Calculations on Al2B3P5(010) surface (Cm, no. 8) (5.1 Å thick film) with DFT (LDA) yield a VBM depth below vacuum of 5.21 eV.
Calculations on Bi2P2STe2 (P2/m, no. 10) with DFT-PBEsol (remark: doubtful: the cell and its end members may not have kept one structure) yield an energy of mixing ΔE_mix (reference states: Bi2P2Te3 and Bi2P2S3, both in space group R-3m) of 8.888 meV per atom.
Calculations on BGaNSb (R3m, no. 160) with DFT-PBEsol yield an E_f of 0.03 eV atom⁻¹.
Calculations on the (11-20) surface of Ni2AsSb (P-6m2) (5.6 Å film) with MACE-MPA-0 (machine-learned potential) yield a surface energy per unit area of 0.91 J/m^2.
With DFT (LDA), we obtain for germanium(001) surface (P4_32_12, no. 96) (H-terminated 5.3 Å slab) a CBM depth below vacuum of 3.07 eV.
With rev-vdW-DF2, we obtain for ordered Sc0.6In0.4N(100) surface (C2/m, no. 12) (18.6 Å thick film) (remark: doubtful: it includes the strain energy of another functional's geometry) a surface energy per unit area of 3.10 J/m^2.
Calculations on Al-site Ge (site 6 of 6) in ordered Ta0.25Nb0.75Al3 (Pmmm, no. 47) (4.17% Ge-doped) with DFT-PBE yield an a-axis length of 3.855 Å, a b-axis length of 7.710 Å, a c-axis lattice parameter of 8.594 Å, a mean distance between the dopant and its 12 nearest neighbours of 2.847 Å and a volume change per atom of -0.109 %.
Calculations on CoNiRu2 (Pmmm, no. 47) with SevenNet-l3i5 (machine-learned potential) yield a lowest optical-branch frequency at the BZ center (negative for an imaginary mode) of 34.31 1/cm.
Calculations on BiI6Sb (R3, no. 146) with PBE+D3(BJ) yield a lowest optical-branch frequency at the BZ center (negative for an imaginary mode) of 36.92 1/cm.
With rev-vdW-DF2, we obtain for a sheet of CrSBr (Pmmn) (1 layer) a VBM depth below vacuum of 5.97 eV.
Calculations on PtSiV(110) surface (F-43m, no. 216) (4.1 Å thick film) with DFT-PBEsol yield an average distance from each atom to its closest neighbor of 2.391 Å, a geometric slab thickness excluding atomic radii of 2.037 Å and a min. internuclear distance of 2.372 Å.
Calculations on CGe6Si(11-20) surface (P3m1, no. 156) (7.6 Å thick film) with DFT (LDA) yield a calculated energy band gap of 0.00 eV.